Computed values

ScCdGe (space group P6_3mc, No. 186) by PBEsol => ΔH_f -0.39 eV atom⁻¹